DFT results

Within rev-vdW-DF2, the reaction CH2CHCCH* → CHCHCCH* + H* on Rh(100) (remark: this method missed its lab check) is found to have an activation barrier from the adsorbed reactant of 0.36 eV and an energy of the transition state relative to the gas-phase reactant of -3.78 eV. Within r2SCAN+rVV10//rev-vdW-DF2, the SiH2Cl2* → SiHCl2* + H* step on IrSi(011) with Si termination, axes b < a < c, and 19.1 Ir per nm² preadsorbed (slab area 1.57 × 10⁻¹⁴ cm² per cell) (remark: the same calculation in rev-vdW-DF2 missed its lab check on clean surfaces' barriers; the surface itself rearranges; it may split as it lands; the saddle is mainly another motion than the bond's breaking) is found to have an activation barrier from the adsorbed reactant of 0.07 eV. the reaction ScI* → Sc* + I* on Sc/Si-terminated ScSi(010) (axes c < a < b) was studied in optB88-vdW//rev-vdW-DF2 (remark: the same calculation in rev-vdW-DF2 missed its lab check), where its activation barrier from the adsorbed reactant equals 0.58 eV. Within rev-vdW-DF2, MoOCl4* → MoCl4* + O* on the Si-terminated Mo3Si(110) surface with 3.0 N(CH3)2/nm² preadsorbed (slab area 1.35 × 10⁻¹⁴ cm² per cell) (remark: this method missed its lab check on clean surfaces' barriers; the barrier may be too high, as the path starts above the reactants' lowest state; the saddle has no imaginary mode on a rigid slab; the layer rearranges into a higher form than its reference, and a lower one may exist) is found to have an activation barrier from the adsorbed reactant of 0.48 eV, an energy of the transition state relative to the gas-phase reactant of -2.63 eV and an energy of the transition state less that on the clean surface, both relative to the gas of 0.39 eV. Within optB88-vdW//rev-vdW-DF2, the reaction Ru(Me-amd)2(CO)2* → Ru(CH3NC(CH3)NCH2)(Me-amd)(CO)2* + H* on Ru(0001) precovered with 12.6 Si per nm² (1.59 nm² cell, Me-amd: N,N'-dimethylacetamidinate) (remark: the same calculation in rev-vdW-DF2 missed its lab check on clean surfaces' barriers; the surface itself rearranges; an adsorbed state may be short-lived; the layer has a lower arrangement that the search missed; the search may have missed a lower arrangement of the layer) is found to have an activation barrier from the adsorbed reactant of 0.60 eV. the reaction chd* → cyclo[CH2CHCHCHCHCH]* + H* on Ir(111) precovered with 1.9 (Cp) per nm² (1.61 nm² cell, chd: 1,3-cyclohexadiene) was studied in rev-vdW-DF2 (remark: this method missed its lab check on clean surfaces' barriers; the layer has a lower arrangement that the search missed), where its activation barrier from the adsorbed reactant equals 0.61 eV. Within r2SCAN+rVV10//rev-vdW-DF2, the reaction HI* → H* + I* on Mo(110) precovered with 2.3 (Cp) per nm² (slab area 1.75 × 10⁻¹⁴ cm² per cell) (remark: the same calculation in rev-vdW-DF2 missed its lab check on clean surfaces' barriers; the saddle is mainly another motion than the bond's breaking) is found to have an activation barrier from the adsorbed reactant of 0.04 eV and a reverse activation barrier from the separately adsorbed products of 2.86 eV. Within RPBE//rev-vdW-DF2, the reaction Cu(hfac)(cod)* → Cu(CF3C(O)CC(CF3)O)(cod)* + H* on Al-terminated θ-CuAl2(001) precovered with 21.9 Cu per nm² (1.83 nm² cell, cod: 1,5-cyclooctadiene, hfac: hexafluoroacetylacetonate) (remark: the surface itself rearranges; the layer rearranges into a lower form than its reference; an adsorbed state may be short-lived; it may split as it lands; the barrier may be far too high, as the path may not begin at the reactant's lowest pose; counts from the reactant's rearranged layer; the top may be too high, as its layer is in a higher form than the reactant's; the layer is metastable; the reactant is unbound in this method, so this means little) is found to have an activation barrier from the adsorbed reactant of 1.24 eV. Within optB88-vdW//rev-vdW-DF2, *AlCl2F → *AlClF + *Cl on NiAl(100) (Al-terminated) (remark: the same calculation in rev-vdW-DF2 missed its lab check) is found to have an activation barrier from the adsorbed reactant of 0.23 eV and an energy of the transition state relative to the gas-phase reactant of -2.59 eV. Within r2SCAN+rVV10//rev-vdW-DF2, the reaction Ru(C6H6)(chd)* → Ru(cyclo[CH2CHCHCHCHCH])(C6H6)* + H* on Al-terminated RuAl(100) precovered with 22.3 Ru per nm² (1.61 nm² cell, chd: 1,3-cyclohexadiene) (remark: the same calculation in rev-vdW-DF2 missed its lab check on clean surfaces' barriers; the surface itself rearranges; may include the slab's own magnetism; an adsorbate's ring lies on the surface, and has nearly left its metal; it may split as it lands; the barrier may be far too high, as the path may not begin at the reactant's lowest pose; the saddle has no imaginary mode on a rigid slab; the program warned about an electronic state; the search may have missed a lower arrangement of the layer; DFT didn't follow the whole path) is found to have an activation barrier from the adsorbed reactant of 1.39 eV. Within RPBE//rev-vdW-DF2, the splitting of surface-bound SiH3Cl into surface-bound SiH3 and Cl on the Co/Si-terminated (100) face of CoSi already carrying 4.3 PF3 adsorbates per square nanometer (slab area 1.17 × 10⁻¹⁴ cm² per cell) (remark: it may split as it lands) is found to have an activation barrier from the adsorbed reactant of 1.13 eV. the dissociation of adsorbed AlH(CH2CHCH2) into adsorbed AlH and CH2CHCH2 on the Al-terminated Ni2Al3(10-11) surface was studied in r2SCAN+rVV10//rev-vdW-DF2 (remark: the same calculation in rev-vdW-DF2 missed its lab check; the saddle has no imaginary mode on a rigid slab; the barrier may be too low, as DFT didn't follow the whole path; the barrier may be far too high, as the path may not begin at the reactant's lowest pose), where its activation barrier from the adsorbed reactant equals 0.85 eV. the dissociation of adsorbed SiCl4 into adsorbed SiCl3 and adsorbed Cl on the Si-terminated (011) surface of MnP-type RhSi (b < a < c setting) precovered with 10.1 F per nm² (slab area 1.58 × 10⁻¹⁴ cm² per cell) was studied in rev-vdW-DF2 (remark: this method missed its lab check on clean surfaces' barriers; the surface itself rearranges; the layer rearranges into a lower form than its reference; the layer has a lower arrangement that the search missed; the saddle has no imaginary mode on a rigid slab; counts from the reactant's rearranged layer; the top may be too high, as its layer is in a higher form than the reactant's; may include a further rebuilding of the surface; the saddle is mainly another motion than the bond's breaking), where its activation barrier from the adsorbed reactant equals 2.14 eV. SiH3Cl* → SiH2Cl* + H* over Si-terminated tetragonal MoSi2(112) in the presence of 2.4 (CH3)3CN per nm² (slab area 1.65 × 10⁻¹⁴ cm² per cell) was studied in RPBE//rev-vdW-DF2 (remark: the reactant is unbound in this method, so this means little), where its activation barrier from the adsorbed reactant equals 1.09 eV. Within r2SCAN+rVV10//rev-vdW-DF2, H loss from adsorbed SiH2Cl2 to give SiHCl2* and H* on the Ni/Si termination of NiSi(111) after preadsorption of 6.9 Cl atoms nm⁻² (slab area 1.16 × 10⁻¹⁴ cm² per cell) (remark: the same calculation in rev-vdW-DF2 missed its lab check on clean surfaces' barriers) is found to have an activation barrier from the adsorbed reactant of 0.70 eV and an energy of the transition state relative to the gas-phase reactant of 0.32 eV. the reaction Hf(cyclo[C(CH2)CHCHCHCH])(CH3O)(MeCp)(CH3)* → Hf(CH3O)(MeCp)(CH3)* + cyclo[C(CH2)CHCHCHCH]* on Si-terminated HfSi(210) (axes b < c < a) was studied in RPBE//rev-vdW-DF2 (remark: an adsorbate's ring lies on the surface, and has nearly left its metal), where its activation barrier from the adsorbed reactant equals 0.58 eV. Cl elimination from adsorbed SiHCl3 to adsorbed SiHCl2 on Si-terminated TaSi2(10-12) already carrying 7.9 Cl/nm² (slab area 1.53 × 10⁻¹⁴ cm² per cell) was studied in rev-vdW-DF2 (remark: this method missed its lab check on clean surfaces' barriers; the surface itself rearranges; the layer rearranges into a lower form than its reference; the layer has a lower arrangement that the search missed; counts from the reactant's rearranged layer; the top may be too high, as its layer is in a higher form than the reactant's; may include a further rebuilding of the surface), where its activation barrier from the adsorbed reactant equals 1.82 eV. Within rev-vdW-DF2, CH3CHCCHCCHCH* → CH3CCCHCCHCH* + H* on Co/Si-terminated CoSi2(110) (remark: this method missed its lab check) is found to have an activation barrier from the adsorbed reactant of 1.19 eV. CH3CHCH2(ads) → CH2CHCH2(ads) + H(ads) on the Pt(111) surface was studied in optB88-vdW//rev-vdW-DF2 (remark: the same calculation in rev-vdW-DF2 missed its lab check), where its activation barrier from the adsorbed reactant equals 0.88 eV and its energy of the transition state relative to the gas-phase reactant equals -0.60 eV. Within optB88-vdW//rev-vdW-DF2, loss of Cl from adsorbed Al(N(CH3)2)Cl to the Al-terminated (110) surface of D023 ZrAl3, leaving Al(N(CH3)2)* (remark: the same calculation in rev-vdW-DF2 missed its lab check) is found to have an activation barrier from the adsorbed reactant of 0.60 eV. the reaction cyclo[CCHCHCHCH]* → cyclo[CCCHCHCH]* + H* on Mo/N-terminated β-Mo2N(001) was studied in rev-vdW-DF2 (remark: this method missed its lab check), where its activation barrier from the adsorbed reactant equals 0.56 eV. Within RPBE//rev-vdW-DF2, the decomposition of surface-bound SiH4 to surface-bound SiH3 and H on Si-terminated PtSi(011) (b < a < c) bearing an Si precoverage of 15.8 per nm² (slab area 1.58 × 10⁻¹⁴ cm² per cell) (remark: the search may have missed a lower arrangement of the layer; the reactant is unbound in this method, so this means little) is found to have an activation barrier from the adsorbed reactant of 0.62 eV.